Computed values

Calculations on the α-Pt2Si(100)/cubic InAs(100) contact with r2SCAN+rVV10 with HSE06 band edges (remark: this method failed a lab check: a barrier's change between two metals on one substrate) yield an Ec − EF at the interface of -0.19 eV and an EF − Ev at the interface of 0.48 eV.
With r2SCAN with HSE06 band edges, we obtain for the Hf2Pd/c-BN(110) metal-semiconductor junction (remark: this method failed its lab check) an Ec − EF at the interface of 3.11 eV and an EF − Ev at the interface of 2.67 eV.
With r2SCAN+rVV10, we obtain for P21/c Ca3WO6(001) on I41/amd GdVO4(110) an interface separation energy of 1.12 J/m^2, a smallest cross-interface atomic separation of 2.12 Å and an interface dipole potential of -1.57 eV.
Calculations on cubic Y2Ti2O7(110) with a CrB-type NiB(110) overlayer with r2SCAN+rVV10 yield a smallest cross-interface atomic separation of 1.39 Å and an interface dipole potential of 1.40 eV.
With r2SCAN+rVV10, we obtain for orthorhombic YBO3(100) with a TiO2(110) [P42/mnm] overlayer an interface separation energy of 1.35 J/m^2, a smallest cross-interface atomic separation of 1.83 Å and an interface dipole potential of 1.27 eV.
With r2SCAN+rVV10, we obtain for P63/mmc La(0001) on Pm-3m Cu3Au(100) an interface separation energy of 2.66 J/m^2, a smallest cross-interface atomic separation of 2.83 Å and a contact potential difference of -1.53 eV.
With HSE06 + SOC, we obtain for In0.3125Ga0.6875Sb/InAs0.5625Sb0.4375 on InAs0.5625Sb0.4375(001) (remark: a layer has next to no gap) a conduction band step from In0.3125Ga0.6875Sb to InAs0.5625Sb0.4375 of -0.466 eV, a valence band step from InAs0.5625Sb0.4375 to In0.3125Ga0.6875Sb of 0.285 eV, a calculated energy gap of In0.3125Ga0.6875Sb of 0.208 eV and a calculated energy gap of InAs0.5625Sb0.4375 of 0.028 eV.
Calculations on cubic CdSe(110)/orthorhombic Ba5Sb4(201) with r2SCAN+rVV10 with HSE06 band edges yield a valence band step from Ba5Sb4 to CdSe of -1.59 eV and a conduction band step from Ba5Sb4 to CdSe of -0.92 eV.
Calculations on a bilayer with PtSTe on top of MoxW1−xS2 (x = 0.75) with r2SCAN+rVV10 with HSE06 band edges (remark: this method failed a lab check: barrier for holes) yield a valence band step from PtSTe to Mo0.75W0.25S2 of -1.092 eV.
With r2SCAN+rVV10, we obtain for cubic ScNiBi(110) with a B2 HoMg(110) overlayer a smallest cross-interface atomic separation of 2.64 Å and an interface dipole potential of -0.08 eV.
Calculations on tetragonal BaSrTi2O6(110) [perovskite (100)]/tetragonal ZnGeAs2(100) with r2SCAN+rVV10 with HSE06 band edges yield a valence band step from ZnGeAs2 to BaSrTi2O6 of -2.88 eV and a conduction band step from ZnGeAs2 to BaSrTi2O6 of -0.59 eV.
With r2SCAN+rVV10 with HSE06 band edges, we obtain for hexagonal CdS(11-20)/orthorhombic InSbS3(001) a valence band step from InSbS3 to CdS of 0.05 eV and a conduction band step from InSbS3 to CdS of 0.09 eV.
Calculations on VPt3 on SiGe(110) with DFT-r2SCAN yield an interfacial energy per unit area (γ_int) of -0.26 J/m^2.
With HSE06 + SOC, we obtain for the Si0.53125Ge0.34375Sn0.125–Si1−xGex (x = 0.78125) heterointerface on Ge(110) a conduction band step from Si0.53125Ge0.34375Sn0.125 to Si0.21875Ge0.78125 of 0.138 eV, a valence band step from Si0.21875Ge0.78125 to Si0.53125Ge0.34375Sn0.125 of -0.092 eV, a calculated energy gap of Si0.53125Ge0.34375Sn0.125 of 0.786 eV and a calculated energy gap of Si0.21875Ge0.78125 of 0.832 eV.
With r2SCAN+rVV10 with HSE06 band edges, we obtain for the delafossite PtCoO2(0001)/rock-salt KH(100) contact (remark: this method failed a lab check: a barrier's change between two metals on one substrate) an Ec − EF at the interface of 1.15 eV and an EF − Ev at the interface of 3.36 eV.
With DFT-r2SCAN, we obtain for PtAl2 on GaP(001) an interfacial energy per unit area (γ_int) of 1.15 J/m^2.
Calculations on the interface between SbW and amorphous Al2O3 with DFT-r2SCAN (remark: a learned potential made the glass; this method failed a lab check: effective work function on HfO₂) yield an eWF of 4.670 eV.
With DFT-r2SCAN, we obtain for HfGe on Si(001) an interfacial energy per unit area (γ_int) of 0.88 J/m^2.
With r2SCAN+rVV10 with HSE06 band edges, we obtain for trigonal BaMg2Bi2(10-11)/orthorhombic Mg2SiO4(100) a valence band step from Mg2SiO4 to BaMg2Bi2 of 4.72 eV and a conduction band step from Mg2SiO4 to BaMg2Bi2 of -1.49 eV.
Calculations on amorphous Si0.9Al0.1O1.95/single-layer WS2 with dielectric-dependent PBE0 (remark: a learned potential made the glass; this method failed its lab check) yield a calculated insulator band gap of 9.320 eV.
Calculations on single-layer ZrS2/As(01-12) with r2SCAN+rVV10 with HSE06 band edges (remark: this method failed a lab check: a barrier's change between two contacts, against spectra) yield an Ec − EF at the interface of 0.262 eV and an EF − Ev at the interface of 1.724 eV.
Calculations on the interface between crystalline NbZrN2 and amorphous HfO2, with 4.5 O/nm² at the interface with r2SCAN with HSE06 band edges (remark: a learned potential made the glass; doubtful) yield an EF − Ev at the interface of 3.281 eV.
With r2SCAN+rVV10 with HSE06 band edges, we obtain for cubic SrZrO3(110)/rhombohedral KSmS2(10-14) (remark: 4f levels left out) a valence band step from KSmS2 to SrZrO3 of -1.66 eV and a conduction band step from KSmS2 to SrZrO3 of 0.09 eV.
With r2SCAN+rVV10 with HSE06 band edges, we obtain for the orthorhombic Cu3Sn(100)/monoclinic Lu2WO6(101) contact (remark: this method failed a lab check: a barrier's change between two metals on one substrate) an Ec − EF at the interface of 0.54 eV and an EF − Ev at the interface of 4.20 eV.